Simulation summary

1. Pb₂TeSe [Pmmm]: GFN1-xTB (tight binding) volume 28.1 Å3/atom
2. RhMo₂Nb [Ama2]: DFT (PBEsol) volume 15.5 Å3/atom
3. Te₅S [P1]: PET-OMAD-S+D3(BJ) (machine-learned potential) volume 27.7 Å3/atom
4. Cr2WMoN4 [P-6m2]: DFT (PBEsol) volume 9.0 Å3/atom
5. MgTeO₄ [P2/c]: PET-OMat-S+D3(BJ) (machine-learned potential) volume 11.2 Å3/atom
6. SnGaPd₂Sr [P4/nmm]: PET-MAD-S 1.6 (machine-learned potential) volume 21.8 Å3/atom
7. CsRbBr2F2 [Cmcm]: SevenNet-l3i5 (machine-learned potential) volume 30.8 Å3/atom
8. Cd₁₂Gd₃La [P6̄m2]: DFT (r2SCAN) volume 24.2 Å3/atom